Computed values

| Crystal | Space group | Case | Method | Remark | Result |
|---|---|---|---|---|---|
| GaInTe3 monolayer, α-In2Se3 structure, tellurium-gallium-tellurium-indium-tellurium from the bottom | - | a polar form but with AbBaC stacking, at its own relaxed lattice constant, the polar form being the fourfold-metal-below one | r²SCAN | not checked against measurements; the gap closes away from the polar form, so it's sensitive to the k-mesh | ΔE relative to the polar phase 9.22 meV per 5-atom cell |
| an extra Bi atom in amorphous Ru70Ta30 | - | relaxed from the largest voids, mean over sites | RPBE on r²SCAN geometries | the same calculation in r2SCAN missed its lab check; a learned potential made the glass; single hops understate the barrier to diffusion | minimum migration energy for one hop 1.55 eV |
| bare AlN(10-10) | - | ordered monolayer of the sulfonic acid C4H10O3S (R-SO3H → RSO3* + H*, R = butyl, H* on a surface anion) | optB88-vdW on rev-vdW-DF2 geometries | this kind of calculation missed its lab check | grafting density σ with minimum energy per molecule (σ = 2.59, 3.24 or 4.32) 3.24 molecules/nm² |
| Si2N2O | - | N primary knock-on atom (PKA), sinoite phase, lattice parameters c < b < a, knock-on atom bound to 3 Si, supercell of 200 atoms at 0 K, launched with 17.2 eV in the [-0.36 -1 0.1] direction, 69° from head-on toward a bonded neighbour, O atom 4.1 Å ahead and 0.2 Å off the launch line, single run | r²SCAN molecular dynamics | - | E_pot(t = 25.71 fs) − E_pot(perfect crystal) 13.57 eV; E_pot(t = 40.55 fs) − E_pot(perfect crystal) 15.17 eV; E_pot(t = 60.74 fs) − E_pot(perfect crystal) 15.23 eV; E_pot(t = 88.81 fs) − E_pot(perfect crystal) 14.76 eV; E_pot(t = 130.91 fs) − E_pot(perfect crystal) 12.90 eV; E_pot(t = 195.95 fs) − E_pot(perfect crystal) 12.75 eV |
| amorphous In-Ga-Zn-O (In:Ga:Zn = 1:4:1) | - | O atom (neighbours Zn at 1.95 Å (which has 5 O), Ga at 1.98 Å (5 O), Ga at 1.99 Å (5 O), Ga at 2.02 Å (5 O)), melt-quench model no. 6, without defects, 1 eV smearing, energy calibration from the experimental ZnO peak position | r²SCAN with a full core hole | not checked against measurements; a learned potential made the glass | O K-edge absorption intensity at the top of peak 1 of 2 (as a cross section) 1.34 Mb; O K-edge absorption cross section at the 2nd of 2 peaks 0.91 Mb |
| diamond cubic Si | Fd-3m | Pt on Si's site next to Sb on Si's site, charge 0, spin 1/2, about Cs symmetry, nucleus: Si with 3 Si at 2.33 to 2.35 Å and 1 Sb at 2.53 Å, 4.07 Å from the atom with the most spin | r²SCAN on HSE06 geometries | the isotropic part lacks core polarization | A_iso(²⁹Si) -19.1 MHz; anisotropic ²⁹Si hyperfine constant b (A∥ = a + 2b) -4.27 MHz |
| [Ti(C4H5O6)(OH)2(H2O)2]⁺ dissolved in water | - | distorted octahedral, singlet, ligand bound by 1 alcohol O and 1 alcohol OH, protonated at carboxyl O ×2 and coordinated alcohol O; ligand, in any protonation state: L-tartrate | ωB97M-V/SMD//B3LYP-D4 with no outer waters | - | intrinsic atomic orbital partial charge on titanium 1.49 e; IAO group charge of (2R,3R)-tartrate -0.16 e; average IAO charge per hydroxide ligand -0.33 e; IAO charge per coordinated H2O (avg.) 0.16 e; intrinsic atomic orbital (IAO) charge of the most positive hydrogen 0.449 e |
| β-Si3N4 | P63/m | As on N's site, 6h N site, charge -2, As relaxed off the site, no free-carrier scattering, 1e20 defects/cm³ | r²SCAN + T-matrix and Boltzmann transport | this method missed its lab check on dopants that give free carriers; the defect's scattering is probably a little low; this method makes the pure crystal's conductivity far too high | ⟨τph-def⁻¹⟩ at 2 THz (IFC perturbation only) 0.83 ns⁻¹; ⟨τph-def⁻¹⟩ at 3 THz (IFC perturbation only) 7.7 ns⁻¹; ⟨τph-def⁻¹⟩ at 4 THz (IFC perturbation only) 20 ns⁻¹; ⟨τph-def⁻¹⟩ at 6 THz (IFC perturbation only) 200 ns⁻¹; ⟨τph-def⁻¹⟩ at 8 THz (IFC perturbation only) 220 ns⁻¹; ⟨τph-def⁻¹⟩ at 12 THz (IFC perturbation only) 200 ns⁻¹ |
| methylated silica glass (SiCOH) with three Si atoms per methyl group (simulation cell Si30C10O55H30) | - | reaction Si-O + HBr → Si-Br + H-O of one molecule with one Si-O bond, 3 typical bonds, averaged | r²SCAN+rVV10 | barely checked against measurements; the glass is a bond-switching model; probably about 0.2 eV too low, to judge by coupled cluster on molecules; at some sites the attacked bond doesn't fully break; at some sites a higher saddle may lie on the way | ETS (vs. free gas + empty glass) 1.52 eV; ΔE‡ relative to the molecule's lowest minimum beside the bond 1.67 eV |
| InAlP2 | P-4m2 | Mo-on-Al substitution, dopant-favourable growth limit, (Δμ_Mo, Δμ_Al) = (-1.16, -1.24) eV with respect to the elements | r²SCAN with HSE06 band edges | not checked against measurements | E_form at the VBM (q = +3) 2.08 eV; E_form at the VBM (q = +2) 1.56 eV; E_form at the VBM (q = +1) 1.55 eV; E_form at the VBM (q = 0) 2.80 eV; E_form at the VBM (q = -1) 4.52 eV; E_form at the VBM (q = -2) 7.20 eV |
| a-InGaO (In:Ga = 2:1) | - | O atom (bonded to 1 In and 2 Ga; 3.98 Å from the defect) at an O vacancy holding two H (charge +2; as one H on metal and a hydroxyl; the missing O was bonded to 1 In and 2 Ga; nearest metals Ga at 1.8 Å, Ga at 2.0 Å, In at 2.6 Å, In at 3.3 Å and In at 3.3 Å) | LAK on r²SCAN geometries | such values missed their lab check; a learned potential made the glass; includes a lasting rearrangement of the glass | ¹⁷O quadrupolar coupling constant C_Q 4.14 MHz |
| HfZrO4 | Pc | Al-on-Zr substitution adjacent to a N-on-O substitution, polar orthorhombic phase, Hf and Zr in alternate (001) planes, charge +3, at a 3-fold site of O, C1 symmetry, atom: the defect's N, with 2 O and 1 Al as neighbours | r²SCAN | - | Einstein frequency along the stiffest axis (all other atoms fixed) 937 cm^-1; Einstein wavenumber along the intermediate principal axis (all other atoms fixed) 749 cm^-1; lowest vibrational wavenumber from the single-atom partial Hessian (all other atoms frozen) 416 cm^-1 |
| amorphous-state AlOF | - | ligand transfer F* + NbCl5 → Cl* + NbFCl4, which hands Cl to a top Al atom (originally bonded to 4 F and 2 O), simulation cell with a 1.39 nm² cross-section parallel to the surface | transition-state theory on HSE06-D3(BJ)//r²SCAN+rVV10 | r2SCAN+rVV10 missed its lab check on barriers; a higher saddle may lie on the way; a lower path may exist; one site of one small amorphous model; the barrier may be largely the molecule's release from another site; the products lie above the transition state; the starting site has a lower form | log10 r (r in s⁻¹ per free site) from the gas phase at 1 Torr, 350 °C 0.6; log10 of the first-order rate constant in s⁻¹ for reaction of the adsorbed reactant at 150 °C -4.8; log10 of the first-order rate constant in s⁻¹ for reaction of the adsorbed reactant at 250 °C -1.5; log10 of the first-order rate constant in s⁻¹ for reaction of the adsorbed reactant at 350 °C 0.7 |
| adsorbed NH2 on Ru(0001) with preadsorbed CO at 9.8 per nm² | - | 1.02 nm² of surface per periodic cell | rev-vdW-DF2 | - | nearest-neighbour N_ads–Ru_surf distance 2.08 Å; internal N-H bond length of the adsorbate 1.03 Å |
| C | Fd-3m | substitutional Li dopant, charge +1, spin 1, about C3v symmetry, nucleus: C with 4 C at 1.52 to 1.56 Å and 1 Li at 2.06 Å, 1.52 Å from the atom with the most spin, mean of 3 alike | r²SCAN on HSE06 geometries | may be spin-contaminated; in a test radical the isotropic part was over 25% off the all-electron value | ¹³C isotropic hyperfine parameter a_iso -6.28 MHz; anisotropic ¹³C HFC A_aniso (A∥ = A_iso + 2A_aniso) 1.37 MHz |
| excess Sn atom in non-crystalline W64B20N16 | - | starting positions at the largest voids, after relaxation, mean over sites | r²SCAN | this method missed its lab check; a learned potential made the glass; a lower path may be missing; other atoms move most in some hops; single hops understate the barrier to diffusion | minimum migration energy for one hop 3.34 eV |
| near-interface P vacancy, Al2O3 on In-terminated (001) InP | - | at 2.0 Å into InP off interface 1, the cation-terminated InP (001) upper face bordering Al2O3, with bonds to 4 In | HISS | one site in one model; includes a wider rearrangement of the stack; not converged with the cell's size; a charge may be bound only by the small cell; the same calculation in HSE06 missed its lab check | ε(0/-1) − E_VBM, InP 1.54 eV |
| Al3Sc | Pm-3m | L12 structure, in tension along [221], other stresses relaxed | GGA-PBEsol | not checked against measurements | critical engineering strain εc at peak tensile stress 17.5 % |
| bixbyite In2O3 | Ia-3 | Mg-on-In substitution adjacent to the O vacancy, In site, CN = 6 (O), d_avg = 2.19 Å, M = 1 μB (q = +2), 0 μB (q = +1), metastable at q = +1 | HSE | from an extrapolated curve; such barriers missed their lab check, and real ones can be far lower | electron capture barrier from Marcus theory (initial charge state +2) 0.39 eV |
| polar orthorhombic (Pca21) HfO2 with Ag on 6.25% of the cation sites and compensating vacancies on 4.69% of the O sites | - | zero stress, single Hf30Ag2O61 SQS, homogeneous polarization switching via Pbcm, O ions crossing the cation planes | DFT-LDA | not checked against measurements | barrier height for polarization switching 176.6 meV per formula unit; energy difference between the reversed and initial states at fixed dopant positions 16.1 meV per formula unit; half of the polarisation reversal 2P_s along the c-axis 65.2 μC/cm² |
| monoclinic HfO2(-111) hydroxylated to 2.3 bridged and 2.3 terminal OH groups/nm² | - | N atom (in C8H20N2OTa; bonded to 2 C and Ta) of the adsorbed product of the step O-Ta(NtBu)(NEt2)2* + H2O → O-Ta(NtBu)(NEt2)(OH)* + HNEt2 (earlier: Ta(NtBu)(NEt2)3 binds at O-H and loses NEt2 as HNEt2), coverage 0.76 × 10¹⁴ cm⁻² | r²SCAN ΔSCF on r²SCAN+rVV10 geometries | its lab check passed, but had no case like this; the product may have lower forms | N 1s binding energy (referenced to the vacuum level of the adsorbate-free surface, calibrated to one measured line) 403.17 eV |
| amorphous In-Zn oxide (In:Zn = 5:1) | - | O atom (bonded to 4 In at 2.05 to 2.28 Å), defect-free, quenched sample 6 | r²SCAN with semicore states | such values missed their lab check; a learned potential made the glass | ¹⁷O quadrupolar coupling constant C_Q 1.99 MHz |
| MgZn3Se4 | P-43m | interstitial C, chemically ordered alloy | HSE | a lower state may be missing; this method missed its lab check on levels | zero-phonon transition energy for hole capture by the q = 0 defect 1.37 eV; lattice reorganization energy λ (h⁺ capture, initial q = 0) 0.74 eV; emission peak energy for radiative hole capture in charge state 0 0.63 eV; FWHM at 300 K of the luminescence from hole capture by a centre of charge 0 0.49 eV |
| a-InGaO (In:Ga = 3:1) | - | In atom (bonded to 6 O; 2.56 Å from the defect) at interstitial H (charge -1; as a hydroxyl; nearest metals In at 2.4 Å, Ga at 2.6 Å, In at 2.6 Å, In at 2.7 Å and In at 2.8 Å) | r²SCAN | not checked against measurements; a learned potential made the glass; it may ionize in a larger cell; metals trap two of the electrons, and in HSE06 such forms are almost never as stable as charge +1; without the cell's charged background, about 0.2 eV higher per unit of positive charge; with the core hole its sign may differ | ΔEB(In 1s, initial state) with respect to the pristine-film In average 0.14 eV; In 1s binding energy shift without final-state effects, relative to the same atom in the absence of the defect 0.17 eV |